Crystal & Symmetry & Case & Method & Result \\
\hline
Nb$_{2}$O$_{10}$TaV & Amm2, #38 & +1% biaxial strain in the (100) plane & DFT-PBEsol & longest O–neighbour distance in the first coordination sphere 1.996 Å; ε$_{zz}$ (z normal to the (100) plane) -0.065 % \\
CoNi$_{2}$Sn$_{6}$ & I4/mmm, #139 & -2.4% biaxial strain in the (001) plane & DFT (LDA) & volume 19 Å³ per atom \\
NiZn$_{4}$ & Im$\bar{3}$m, #229 & - & PET-OMat-S (machine-learned potential) & B$_{0}$ 69 GPa \\
Ag$_{2}$HgSi & F$\bar{4}$3m, #216 & - & DFT-PBEsol & calculated bandgap energy 0.0 eV \\